Simulation summary

calcium metaniobate (C2/m, monoclinic), +1% biaxial strain in the (001) plane / PBEsol+DMFT / largest local d moment surviving at long times in the paramagnet 0.000 Bohr magnetons / max. instantaneous d moment 1.368 Bohr magnetons
MgY2Rh2 (Immm, orthorhombic), at 1.5 GPa / PBEsol+DMFT / largest local d moment surviving at long times in the paramagnet 0.019 Bohr magnetons / max. instantaneous d moment 1.124 Bohr magnetons / effective mass enhancement 1.032
Sc2RuNi (P4/mmm, tetragonal) / PBEsol+DMFT / largest local d moment surviving at long times in the paramagnet 0.042 Bohr magnetons / max. instantaneous d moment 1.421 Bohr magnetons / effective mass enhancement 1.087
Sr2Ca2Ru4SiGe3 (I4mm, tetragonal) / PBEsol+DMFT / largest local d moment surviving at long times in the paramagnet 0.061 Bohr magnetons / max. instantaneous d moment 1.401 Bohr magnetons / effective mass enhancement 1.076
fluorite-type cobalt disilicide (Fm-3m, cubic), -1% biaxial strain in the (001) plane / PBEsol+DMFT / largest local d moment surviving at long times in the paramagnet 0.064 Bohr magnetons / max. instantaneous d moment 1.271 Bohr magnetons / effective mass enhancement 1.106
V2Sn (I4/mmm, tetragonal) / PBEsol+DMFT / largest local d moment surviving at long times in the paramagnet 0.233 Bohr magnetons / max. instantaneous d moment 1.929 Bohr magnetons / effective mass enhancement 1.355
NbPt2 (Immm, orthorhombic) / PBEsol+DMFT / largest local d moment surviving at long times in the paramagnet 0.105 Bohr magnetons / max. instantaneous d moment 1.718 Bohr magnetons / effective mass enhancement 1.060
B11 TiAu (P4/nmm) / PBEsol+DMFT / largest local d moment surviving at long times in the paramagnet 0.088 Bohr magnetons / max. instantaneous d moment 1.658 Bohr magnetons / effective mass enhancement 1.153
LaYCu2O6 (R32) / PBEsol+DMFT / largest local d moment surviving at long times in the paramagnet 0.106 Bohr magnetons / max. instantaneous d moment 0.944 Bohr magnetons / effective mass enhancement 1.317
cubic manganese hexafluorozirconate, -1% biaxial strain in the (001) plane / PBEsol+DMFT / largest local d moment surviving at long times in the paramagnet 4.911 Bohr magnetons / max. instantaneous d moment 4.920 Bohr magnetons
Li2Cu3Ni3 (Fmmm, orthorhombic) / PBEsol+DMFT / largest local d moment surviving at long times in the paramagnet 0.251 Bohr magnetons / max. instantaneous d moment 0.977 Bohr magnetons / effective mass enhancement 1.747
MnIr2Ga (P4/mmm, tetragonal) / PBEsol+DMFT / largest local d moment surviving at long times in the paramagnet 3.584 Bohr magnetons / max. instantaneous d moment 3.746 Bohr magnetons
Ti2ReB2 (P4/mbm, tetragonal) / PBEsol+DMFT / largest local d moment surviving at long times in the paramagnet 0.064 Bohr magnetons / max. instantaneous d moment 1.545 Bohr magnetons / effective mass enhancement 1.053
VTaC (P21/m, monoclinic) / PBEsol+DMFT / largest local d moment surviving at long times in the paramagnet 0.133 Bohr magnetons / max. instantaneous d moment 1.779 Bohr magnetons / effective mass enhancement 1.156
Zr6Cr3Ir2Pt (Cmmm, orthorhombic) / PBEsol+DMFT / largest local d moment surviving at long times in the paramagnet 1.105 Bohr magnetons / max. instantaneous d moment 2.283 Bohr magnetons / effective mass enhancement 1.716
LuTi2Ga4 (I4/mmm, tetragonal), +2.4% uniaxial strain along [001] / PBEsol+DMFT / largest local d moment surviving at long times in the paramagnet 0.358 Bohr magnetons / max. instantaneous d moment 1.668 Bohr magnetons / effective mass enhancement 1.258
RhSn2 (Fm-3m, cubic) / PBEsol+DMFT / largest local d moment surviving at long times in the paramagnet 0.000 Bohr magnetons / max. instantaneous d moment 1.108 Bohr magnetons / effective mass enhancement 1.029
IrPt2Pd (P4/mmm), on the lattice of CoPt2Pd / PBEsol+DMFT / largest local d moment surviving at long times in the paramagnet 0.052 Bohr magnetons / max. instantaneous d moment 0.752 Bohr magnetons / effective mass enhancement 1.020
Cr3WSb8 (P422, tetragonal) / PBEsol+DMFT / largest local d moment surviving at long times in the paramagnet 4.015 Bohr magnetons / max. instantaneous d moment 4.156 Bohr magnetons
FeCo2Sb (I4/mmm, tetragonal) / PBEsol+DMFT / largest local d moment surviving at long times in the paramagnet 2.405 Bohr magnetons / max. instantaneous d moment 2.625 Bohr magnetons
RuCo2Ni2 (R-3m, rhombohedral) / PBEsol+DMFT / largest local d moment surviving at long times in the paramagnet 0.979 Bohr magnetons / max. instantaneous d moment 1.691 Bohr magnetons / effective mass enhancement 2.327
NbTaC (P21/m, monoclinic) / PBEsol+DMFT / largest local d moment surviving at long times in the paramagnet 0.000 Bohr magnetons / max. instantaneous d moment 1.680 Bohr magnetons / effective mass enhancement 1.044
Ta2NiAl3 (R-3m, rhombohedral) / PBEsol+DMFT / largest local d moment surviving at long times in the paramagnet 0.057 Bohr magnetons / max. instantaneous d moment 0.990 Bohr magnetons / effective mass enhancement 1.070
Mn2NiAl3 (P4/mmm, tetragonal) / PBEsol+DMFT / largest local d moment surviving at long times in the paramagnet 2.203 Bohr magnetons / max. instantaneous d moment 2.718 Bohr magnetons
Mn2AlB2 MAB phase (Cmmm) / PBEsol+DMFT / largest local d moment surviving at long times in the paramagnet 0.495 Bohr magnetons / max. instantaneous d moment 1.875 Bohr magnetons / effective mass enhancement 1.661
FeNi2S4 (C2/m, monoclinic) / PBEsol+DMFT / largest local d moment surviving at long times in the paramagnet 2.189 Bohr magnetons / max. instantaneous d moment 2.601 Bohr magnetons
HfNb2AlC4 (Pmmm, orthorhombic) / PBEsol+DMFT / largest local d moment surviving at long times in the paramagnet 0.000 Bohr magnetons / max. instantaneous d moment 1.637 Bohr magnetons / effective mass enhancement 1.033
TiIrGe (F-43m) / PBEsol+DMFT / largest local d moment surviving at long times in the paramagnet 0.256 Bohr magnetons / max. instantaneous d moment 1.561 Bohr magnetons / effective mass enhancement 1.130
WRuCoNi (Pmmm, orthorhombic) / PBEsol+DMFT / largest local d moment surviving at long times in the paramagnet 0.419 Bohr magnetons / max. instantaneous d moment 1.505 Bohr magnetons / effective mass enhancement 1.572
HfTiGe2Te2 (P4mm, tetragonal) / PBEsol+DMFT / largest local d moment surviving at long times in the paramagnet 0.057 Bohr magnetons / max. instantaneous d moment 1.620 Bohr magnetons / effective mass enhancement 1.085
2H-VTe2 (P63/mmc) / PBEsol+DMFT / largest local d moment surviving at long times in the paramagnet 0.796 Bohr magnetons / max. instantaneous d moment 2.012 Bohr magnetons / effective mass enhancement 1.818
FePt2In (P4/mmm, tetragonal) / PBEsol+DMFT (remark: not the ground state) / largest local d moment surviving at long times in the paramagnet 2.800 Bohr magnetons / max. instantaneous d moment 2.947 Bohr magnetons